Calculated properties

1. gaseous LaCl2(OtBu), name: (tert-butoxo)dichlorolanthanum: binary-encounter-Bethe (BEB) theory on G0W0 levels//ωB97X-D3(BJ) (remark: not checked against measurements) total electron-impact ionization cross section at 100 eV 25.1 Å², total electron-impact ionization cross section at 200 eV 19.7 Å², total electron-impact ionization cross section at 500 eV 11.4 Å², total electron-impact ionization cross section at 1000 eV 6.87 Å²
2. bixbyite-phase In2O3(111) after hydroxylation, with 3.4 OH/nm² in bridging positions, surface O atom (bonded to H and In, and to In of the adsorbate; 0.7 Å above the adsorbate-free surface's top heavy atom) beside the adsorbed product of the step O-H* + InMe3 → O-InMe2* + CH4, θ = 0.56 nm⁻²: r2SCAN ΔSCF on r2SCAN+rVV10 geometries (remark: its lab check passed, but had no case like this; the product may have lower forms) O 1s binding energy (referenced to the vacuum level of the adsorbate-free surface, calibrated to one measured line) 535.68 eV, ΔEB(O 1s) relative to the substrate line 1.81 eV, O 1s core-level shift excluding final-state screening, relative to the same line of the substrate 0.54 eV, ΔBE_final(O 1s) vs. substrate peak 1.27 eV
3. amorphous In-Ga-Zn oxide (In:Ga:Zn = 2:3:1), Ga atom (bonded to 6 O; to 5 O without the defect; 3.89 Å from the defect) at an O vacancy holding one H (charge -1; as H on metal; the missing O was bonded to 2 In and 2 Ga; nearest metals Ga at 1.8 Å, In at 2.4 Å, Ga at 2.5 Å, In at 3.1 Å and In at 3.3 Å): LAK on r2SCAN geometries (remark: such values missed their lab check; a learned potential made the glass; it may ionize in a larger cell; metals trap two of the electrons, and in HSE06 such forms are almost never as stable as charge +1) C_Q (e²qQ/h) of ⁷¹Ga 10.9 MHz
4. SiH2I2 adsorbed on Si-terminated PtSi(011) (axes b < a < c) precovered with 3.8 CH3 per nm², lateral cell area: 1.58 nm²: optB88-vdW//rev-vdW-DF2 (remark: the same calculation in rev-vdW-DF2 missed its lab check on clean surfaces) adsorption energy E_ads (negative = bound) -0.72 eV
5. transition state for the gas-phase protolysis reaction MoCl3F2 + HF → MoCl2F3 + HCl, S = 1/2 pathway: ωB97X-D3(BJ) r(H–Cl) for the bond being formed 1.46 Å, Mayer bond order of the forming H-Cl bond 0.61
6. α-quartz SiO2(0001) with 9.7 F per nm² and adsorbed OH, molecular adsorbate, areal density 0.70 nm⁻²: r2SCAN+rVV10 shortest O-H···F hydrogen bond length, from adsorbate H to acceptor F 1.99 Å, maximum change in O–H bond length upon adsorption 0.003 Å
7. 2H-AlN, C_N-Ge_Al associate, charge -1, spin 1/2, about Cs symmetry, nucleus: Al with 4 N at 1.86 to 1.92 Å, 3.15 Å from the atom with the most spin: r2SCAN on HSE06 geometries (remark: this charge is never the stable one) ²⁷Al nuclear quadrupole coupling constant (NQCC) 4.63 MHz, net spin within the atom's Voronoi cell 0.012 electrons
8. cubic CoSi2 (space group #225), V_Si–B complex, B with 4 Co and 3 Si neighbors, incl. vacancy formation, μ_B from B2H6 with H2 released, μ_Si from pure Si: RPBE on rescaled r2SCAN geometries (remark: not checked against measurements) E_sol (no ZPE) 1.78 eV, ZPE-corrected solution energy (ZPE from r2SCAN) 1.43 eV
9. surface reaction SiHI2* → SiI2* + H* on CsCl-type RuSi (110), Ru/Si-terminated, carrying 10.3 Si per nm² beforehand, lateral cell area: 0.97 nm²: optB88-vdW//rev-vdW-DF2 (remark: the same calculation in rev-vdW-DF2 missed its lab check on clean surfaces' barriers; the saddle has no imaginary mode on a rigid slab; the barrier may be too low, as DFT didn't follow the whole path) ETS − EIS, with the adsorbed reactant as initial state 0.66 eV, Ea of the reverse step, with the products adsorbed apart as the reference 1.30 eV, TS energy shift, covered minus clean surface, gas-referenced 0.72 eV
10. amorphous Al2O3 sandwiched between TaN(001) electrodes, Al atom (bonded to 4 O at 1.73 to 1.81 Å; 3.4 Å into the amorphous Al2O3 from the electrode's outer plane) in a stack: PBEsol ΔSCF on r2SCAN geometries (remark: atoms' shifts narrowly missed their lab check; one small model of the interface; the stack has a lower, rebuilt form; the shift's zero is unsure by a few tenths of an eV; the frozen core made Al's shifts 12% off in test molecules) core-level shift (CLS) of Al 2p from its mean binding energy in amorphous Al2O3 between 3 and 5.5 Å from the metal -0.02 eV, initial-state Al 2p binding-energy shift, referenced to the average in the a-Al2O3 at 3–5.5 Å from the metal -0.03 eV, Al 2p binding-energy shift due to final-state effects (reference: average line in amorphous Al2O3, 3 to 5.5 Å from the metal) 0.01 eV
11. a free-standing (101) film of 8 cation layers cut from polar orthorhombic (Pca21) Hf0.5Zr0.5O2, polar axis c, Hf and Zr in alternate planes, with 1 HF taken up on each face per 37 Å² cell: PBEsol on r2SCAN+rVV10 geometries (remark: not checked against measurements; includes the effect of the field from its faces' net charge; the bare film is only metastable; it may have no barrier to the lower form; only metastable) integral adsorption energy per HF, starting from the uncovered film (negative for exothermic uptake) -2.724 eV
12. amorphous Ga-Zn-O with Ga:Zn = 1:1, Ga atom (bonded to 4 O; 3.50 Å from the defect) at an O vacancy holding one H (charge -1; as H on metal; the missing O was bonded to 2 Ga and 1 Zn; nearest metals Ga at 1.7 Å, Ga at 2.0 Å, Zn at 2.2 Å, Ga at 3.6 Å and Ga at 3.6 Å): DFT-r2SCAN (remark: such values missed their lab check; a learned potential made the glass; metals trap two of the electrons) C_Q (e²qQ/h) of ⁷¹Ga -15.8 MHz, asymmetry parameter of the nuclear quadrupole interaction 0.59